DFT results

- HfW3N2 (space group P4mm): mBEEF density of states within about 0.4 eV of the Fermi level 0.306 states/eV per atom
- BaCa2P2(10-11) surface (space group #164), 3.6 Å thick film: HISS ionization energy 3.64 eV
- V12GaCoRh2 (space group #202): r2SCAN density of states within about 0.4 eV of the Fermi level 1.017 states/eV per atom, energy of mixing from V6GaRh and V6CoRh in the Pm-3 structure 7.198 meV/atom
- BaCa4Zn (space group P4/mmm), (110) surface, 8.1 Å film: r2SCAN+SOC (remark: doubtful: it includes the strain energy of another functional's geometry) surface energy 0.45 J/m2
- FeNi5(010) surface (space group #65), 10.4 Å thick film: LDA (remark: doubtful) spin polarisation near the Fermi level -66.79 %
- Ti2Zr2MoC5 (space group #160), neutral Zr_Mo, vs. pure elements, 40 atoms/cell: PET-OMAD-S (machine-learned potential) formation energy -1.59 eV
- Mg2Pd (space group #141): r2SCAN density of states within about 0.4 eV of the Fermi level 0.373 states/eV per atom
- wolframite-type MgMoO4(001) surface, 7.3 Å thick film: PET-MAD-S 1.6 (machine-learned potential) surface energy 1.11 J/m2